First-principles data

formula, space group, case, lab value, theory, result
Ba24CrHf5O36, P-1, -, -, r2SCANh, average volume per atom 18 Å³ per atom
indium arsenate (InAsO4), Cmcm, (1 1 2) surface, -, r2SCAN meta-GGA, surface formation energy 0.7 J m-2
La2Zn5Al, Amm2, -, -, r2SCAN+rVV10, net magnetic moment μ 0.0 μB/atom
Th2Os, P-3m1, -, -, r2SCAN+rVV10, net magnetic moment μ 0.0 μB/atom
MgZnSeS, R3m, -, -, HSE06 hybrid DFT, net magnetic moment μ 0.0 μB/atom
Pb3O4, P42/mbc, -, -, HSE06 hybrid DFT, net magnetic moment μ 0.0 μB/atom
Sr4Ta2O9, P-3c1, -, -, r2SCAN+rVV10, mass density 6.28 g/cm3; energy above the convex hull of competing phases 51 meV/atom; E_coh 6.62 eV/atom
half-Heusler yttrium palladium bismuthide, -, -, -, r2SCAN meta-GGA, mass density 8.99 g/cm3; energy above the convex hull of competing phases -144 meV/atom; E_coh 4.55 eV/atom
Nb3SiN, Cmcm, -, -, HSE06 hybrid DFT, theoretical energy band gap 0.0 eV
Ca2InPN4, Pmn21, -, -, "a calculation of effective masses (r2SCAN on HSE06's structure, without spin-orbit coupling)", energy separation between the CBM and the opposite-spin conduction band edge 0.00 eV; energy separation to the next conduction band at the CBM 1.45 eV; smallest energy separation to the next band among states near the valence band maximum 0.01 eV; m_h* along the lightest direction 1.71 mₑ; m_h* along the heaviest direction 10.88 mₑ; depth of the highest opposite-spin valence state below the valence band maximum 0.00 eV
CdGa2GeN4, I-42m, (101) surface, -, r2SCAN meta-GGA, surface formation energy 2.1 J m-2
Sb3AsS6, Pmc21, -, -, r2SCAN+rVV10, shear modulus 17 GPa; Young's modulus 41 GPa
Ag12Zn12In11RuSe36, Cm, -, -, r2SCAN+rVV10, average volume per atom 26 Å³ per atom
Mg3MoO6 (01-12), R-3, -, -, r2SCAN meta-GGA, surface formation energy 1.1 J m-2
YSc3O6 (3 0 -1), P21/m, -, -, r2SCAN meta-GGA, ionization potential 6.2 eV
Ti3Ga2N, P4132, -, -, r2SCAN meta-GGA, net magnetic moment μ 0.0 μB/atom
spinel Y2MgSe4, -, -, -, r2SCAN meta-GGA, net magnetic moment μ 0.0 μB/atom
Mg8Zn7Si17As32, I-4, no spin, -, r2SCANh, average volume per atom 22 Å³ per atom
Ca3Si2O6(OH)2·2H2O, Cc, -, Ca3Si2O7(H2O)3 (phase not stated): formation enthalpy = -4782.3 kJ/mol (298 K), r2SCAN+rVV10, formation energy per atom -2.4 eV/atom
Ba3Ir(CN)3, P63/m, -, -, HSE06 hybrid DFT, net magnetic moment μ 0.0 μB/atom
Zr5Ge2Te2, Cmce, -, -, r2SCAN+rVV10, shear modulus 59 GPa; Young's modulus 150 GPa
double perovskite Ca2ScSbO6, -, -, -, r2SCAN meta-GGA, electronic contribution to the dielectric constant from r2SCAN 3.88
Sr5Ti2N6, P-1, -, -, r2SCAN meta-GGA, shear modulus 42 GPa; Young's modulus 106 GPa
Mg2CdZnTe4, I-42m, -, -, r2SCAN+rVV10, average volume per atom 32 Å³ per atom